Calculated properties

PBEsol predicts that InHBr(010) surface [C2/m, monoclinic] (slab thickness = 13.1 Å) has an electron affinity χ of 3.27 eV.
r2SCAN gives AgHg₂GaSeS₃ [Cm, monoclinic] a ΔHf of -0.40 eV per atom.
optB88-vdW gives a neutral Pt-on-Pd antisite (site 3 of 5) in PtPd12Bi3 [P4/mmm] (32-atom cell, from the pure elements) (remark: doubtful: it includes the strain energy of another functional's geometry) an E_f of 0.42 eV.
revTPSS predicts that a neutral aluminum vacancy defect (next to 10 Al and 2 Cr) in intermetallic CrAl₇ [Fm3̄m, cubic] (supercell of 32 atoms) has a density of electronic states g(E) within roughly 0.4 eV on either side of the Fermi level of 0.462 states/eV per atom, a DOS spin polarization near EF of 8.98 % and a largest on-site spin moment of 2.997 μB.
PBEsol predicts that Pt₂GeSi₂ [P2₁/m, monoclinic] has a density of electronic states g(E) within roughly 0.2 eV on either side of the Fermi level of 0.312 states/eV per atom.
r2SCAN predicts that a slab model of the (111) surface of intermetallic IrRh₃ (about 11 Å thick, with cobalt in place of the outermost iridium) (remark: doubtful) has a work function φ of 4.97 eV.
SG4 gives a sheet of AuTlBr4 [C2/m] (1 layer) (remark: doubtful: it includes the strain energy of another functional's geometry) a ΔHf of -0.45 eV per atom.
PBEsol gives intermetallic Co₂AuCuSn₄ [P3̄m1, trigonal] a ΔHf of -0.13 eV per atom.
PET-OMat-S (machine-learned potential) gives Ba6RuPtPd8Au8 [P2] a volume per atom of 22.1 Å³/atom.
HISS predicts that BiAsS₃(010) surface [Pnma, orthorhombic] (slab thickness = 5.7 Å) has an electron affinity χ of 4.32 eV.
HSE06 predicts that Y substituting for Ti in Ti3Se4 [P63/m] (1 in 12) has a density of electronic states g(E) within roughly 0.4 eV on either side of the Fermi level of 0.399 states/eV per atom.
HSE06 gives LaPo [Fm3̄m, cubic] a bulk modulus B of 53 GPa.
HSE06 gives the (001) surface of K2TeSe3 [P21/c] (6.3 Å film) a calculated E_gap of 2.92 eV.
PBEsol gives the (010) surface plane of MnAlSi (manganese aluminum silicide) [Pnma, orthorhombic] (slab thickness = 7.6 Å) a mean distance to the closest neighbouring atom of 2.453 angstrom, a distance between the top and bottom atomic planes of the slab of 6.249 angstrom and a separation of the closest pair of atoms of 2.428 angstrom.
HSE06 gives the (001) surface plane of BeP₂ (beryllium phosphide) [P4₁2₁2, tetragonal] (slab thickness = 4.2 Å) an E_vac − E_VBM of 5.90 eV.
MS1 predicts that a neutral sodium vacancy defect in Na₂PdH₄ (sodium palladium hydride) [I4/mmm, tetragonal] (28-site supercell, all Δμ = 0 relative to the elemental phases) (remark: doubtful: it includes the strain energy of another functional's geometry) has an E_f of 3.74 eV.